Simulation summary

Task: estimate the HSE12s result for LaZn3 (space group Pmmn) (fixed LaAl3 cell).
Answer: theoretical band gap 0.00 eV

Task: estimate the HSE06 result for Rb2AuCuSe2 (space group C2/m) (fixed Rb2AuCuTe2 cell).
Answer: theoretical band gap 2.24 eV

Task: estimate the optB86b-vdW result for Au4AgIn (space group C2/m).
Answer: theoretical band gap 0.00 eV

Q: What does TM give for SO2 (space group P21)?
A: The theoretical band gap is 2.92 eV.